crystal; symmetry; system; functional; remark; result
interstitial H atom in the vicinity of the a-Al2O3/a-InGaZn4O7 interface; -; within amorphous Al2O3, 4.0 Å off interface 1, attached to 1 O in charge state q = +1, to 2 Al in charge state q = -1; HSE06; "one site in one model; one charge is only metastable; this method missed its lab check; includes rebonding"; ΔQ = (Σ m_i ΔR_i²)^½ between charge states +1 and -1 7.5 amu^½ Å
InGaZnO4; P2/m, no. 10; point defect N_{O}, cations ordered, O site, first shell of 3 In + 1 Zn with mean distance 2.12 Å, m_tot = 1 μB at q = +4 and 2 μB at q = +3, metastable (not lowest-energy) state at q = +3; DD-r2SCAN; "it has rearranged away from the named sites; one charge is never the lowest (negative U); an unsure charge correction"; "ΔQ in the one-dimensional configuration coordinate diagram (+4/+3) 4.27 amu^½ Å; maximum ionic displacement between the +4 and +3 charge states 0.26 angstrom"
β-Si3N4; P63/m, no. 176; point defect H_{i}, spin-polarized, total moment 1 μB at charge state 0 and 0 μB at charge state -1, not the lowest-energy structure but a metastable one at charge state 0; DD-r2SCAN; one charge is never the lowest (negative U); "ΔQ in the one-dimensional configuration coordinate diagram (0/-1) 1.66 amu^½ Å; maximum ionic displacement between the 0 and -1 charge states 0.30 angstrom"
diamond cubic Si; Fd-3m, no. 227; V_{Si}–C_{Si} pair, total spin moment of 1 μB in the -1 charge state and 0 μB in the -2 charge state; DD-r2SCAN; the spin is unsure; "ΔQ in the one-dimensional configuration coordinate diagram (-1/-2) 4.14 amu^½ Å; maximum ionic displacement between the -1 and -2 charge states 0.42 angstrom"
monoclinic HfO2; P21/c; interstitial B, net spin 0 μB at charge +3 and 1 μB at charge +2, in a metastable form at charge +2; r2SCAN; one charge is never the lowest (negative U); "ΔQ in the one-dimensional configuration coordinate diagram (+3/+2) 2.74 amu^½ Å; maximum ionic displacement between the +3 and +2 charge states 0.14 angstrom"
zinc-blende SiGe; -; point defect W_{i}, chemically ordered alloy, total spin moment of 1 μ_B in the +1 charge state and 0 μ_B in the 0 charge state; HISS; -; "ΔQ in the one-dimensional configuration coordinate diagram (+1/0) 1.65 amu^½ Å; maximum ionic displacement between the +1 and 0 charge states 0.09 angstrom"
α-quartz SiO2; -; point defect K_{i}, total spin moment of 0 μB in the +1 charge state and 1 μB in the 0 charge state; HISS; one charge is never the lowest (negative U); "ΔQ in the one-dimensional configuration coordinate diagram (+1/0) 9.47 amu^½ Å; maximum ionic displacement between the +1 and 0 charge states 0.88 angstrom"
wurtzite AlN; P63mc; Ca on Al's site, net spin 1 μB at charge 0 and 0 μB at charge -1; r2SCAN; -; "ΔQ in the one-dimensional configuration coordinate diagram (0/-1) 1.33 amu^½ Å; maximum ionic displacement between the 0 and -1 charge states 0.13 angstrom"
diamond-cubic Ge; Fd-3m; Ni on Ge's site, net spin 1 μB at charge -1 and 2 μB at charge -2; DD-r2SCAN; the spin is unsure; "ΔQ in the one-dimensional configuration coordinate diagram (-1/-2) 1.90 amu^½ Å; maximum ionic displacement between the -1 and -2 charge states 0.07 angstrom"
HfZrO4; Pc; Mg on Hf's site, net spin 1 μB at charge -1 and 0 μB at charge -2; r2SCAN; one charge is never the lowest (negative U); "ΔQ in the one-dimensional configuration coordinate diagram (-1/-2) 2.37 amu^½ Å; maximum ionic displacement between the -1 and -2 charge states 0.14 angstrom"
CuAu-I ordered InGaAs2; P-4m2; In on As's site, net spin 1 μB at charge +1 and 0 μB at charge 0; HISS; -; "ΔQ in the one-dimensional configuration coordinate diagram (+1/0) 5.64 amu^½ Å; maximum ionic displacement between the +1 and 0 charge states 0.35 angstrom"
4H-SiC; P63mc, no. 186; point defect Ni_{Si}, hexagonal Si site, spin moment 3 μB in charge state -1 and 2 μB in charge state -2; HSE06; -; "ΔQ in the one-dimensional configuration coordinate diagram (-1/-2) 0.67 amu^½ Å; maximum ionic displacement between the -1 and -2 charge states 0.09 angstrom"